Task: estimate the LDA result for tetragonal Sb₂GaAs₃ (space group I-4m2) (same cell size and shape as In₂GaAs₃).
Answer: density of states within about 0.2 eV of the Fermi level 0.468 states/eV per atom